DFT results

Formula & Case & Theory & Remark & Result \\
\hline
Re at the Σ9 (221)[1-10] symmetric tilt grain boundary in bcc Mo & one solute atom per 0.89 nm² & RPBE & only its sign in r2SCAN was checked against measurements & Rice-Wang embrittlement energy per solute atom, signed negative for embrittlers and positive for cohesion enhancers, solute not redistributed after cleavage 0.67 eV \\
Zr at the coincidence interface of Cu(111) with Ti-terminated TiN(111) & one solute atom per 0.66 nm², matched at 4:3 surface cells, rotated by 30°, TiN strained by -2.4% and -2.4% & PBEsol & the same calculation in r2SCAN missed its lab check; an idealized interface, with no sites tried inside the TiN; the conductor would break within itself first & Δ(2γ_int) per solute atom in the Rice-Wang model, solute on the Cu fracture surface (negative = embrittling) -0.21 eV \\
O solute at the Σ5(210)[001] STGB in fcc Cu & A = 0.86 nm² per solute & r2SCAN & only its sign was checked against measurements & ΔW$_{sep}$ per solute atom (Rice-Wang), solute at the most stable site of either fracture surface, negative for embrittlement -0.98 eV; Δ(2γ_int), solute at its most stable site on either fracture surface -0.18 J m-2 \\
Cl at the coincidence interface of Cu(111) with C-terminated 3C-SiC(-1-1-1) & one solute atom per 0.72 nm², matched at 13:9 surface cells, rotated by 13.9°, SiC strained by -1.4% and -1.4% & RPBE & the same calculation in r2SCAN missed its lab check; an idealized interface, with no sites tried inside the SiC & Δ(2γ_int) per solute atom in the Rice-Wang model, solute on the Cu fracture surface (negative = embrittling) -2.71 eV \\